Computed values

Formula  Space group  Case  Theory  Remark  Density of states within about 0.4 eV of the Fermi level [states/eV per atom]
VNiSi  F-43m  neutral native vanadium interstitial, 24-atom supercell  GGA-PBE  doubtful: the average over energy may be far from the value at the Fermi level itself, and can even change the other way  1.062
NbWS₃Se  P3m1  Br substitutional on S (site 2 of 3), on 1 of 12 sublattice sites  optB88-vdW  -  0.319
hcp Al  P63/mmc  (10-10) surface, 14.8 Å film  GGA-PBEsol  -  0.445
MoCoAl₂  P4/mmm  -  GGA-PBE  -  0.637
Hf₂WTi₂C₅  R3m  B substitutional on C (site 1 of 5), 6.67% B substitution  WC  -  0.252
Ag₂Ta₂S₃Te₃  Amm2  Cd substitutional on Ag, on 1 of 6 sublattice sites  GGA-PBE  -  0.213
TiWO₅  Pmn2₁  F substitutional on O (next to 1 Ti and 1 W), 10% F substitution  r²SCAN  -  0.204
cubic dititanium carbide  -  -  GGA-PBEsol  -  0.543
Hf₂SSe₂Te  P3m1  I substitutional on Te, on 1 of 4 sublattice sites  vdW-DF2  doubtful  0.217
hexagonal close-packed lithium  -  neutral native Li interstitial, 48-atom supercell  GGA-PBE  -  0.443
InGa2P2Sb  P3m1  -  GGA-PBE  -  0.155
NiCuZn₂  Pmmm  Co substitutional on Cu, doped with 25% cobalt and biaxially strained by -2.4% in the (010) plane (tetragonal {001})  WC  doubtful: the average over energy may be far from the value at the Fermi level itself, and can even change the other way  0.427